DFT results

the aqueous equilibrium [GeF3(OH)(H2O)2] ⇌ [GeF3(OH)2]⁻ + H2O + H⁺ by r²SCAN-D4/SMD//B3LYP-D4 with no outer waters and a literature proton hydration energy (remark: the same calculation in ωB97M-V/SMD missed its lab check; the method's mean absolute error on like measurements is 4.0 log units) => ionisation constant pKa at 25 °C -3.3